{"compound": "tetragonal CoPd5Te", "space_group": "P4/mmm, tetragonal", "method": "r2SCAN", "net magnetic moment μ [μB/atom]": 0.00}
{"compound": "VMnGa5", "space_group": "Cmmm", "method": "r2SCAN", "net magnetic moment μ [μB/atom]": 0.42}
{"compound": "La4CoCu2", "space_group": "C2/m", "method": "r2SCAN", "net magnetic moment μ [μB/atom]": 0.03}
{"compound": "monoclinic Tl3Pu2HfS6", "space_group": "C2/m, monoclinic", "method": "r2SCAN+rVV10", "net magnetic moment μ [μB/atom]": 0.92}